Calculated properties

ωB97X-D3(BJ) gives the gas-phase proton-transfer reaction Nb(CH3)3Cl2 + HI → Nb(CH3)2Cl2I + CH4 a Nb–C bond distance (reacting bond, first reactant) of 2.13 Å, a Nb–C Mayer bond order in the first reactant (reacting bond) of 1.13, a net charge on the Nb atom in reactant 1 by Hirshfeld partitioning of 0.79 e, an internuclear distance of the reacting H–I bond in the second reactant of 1.61 Å and a Mayer bond order (MBO) of the reactive H–I bond in the second reactant of 0.99.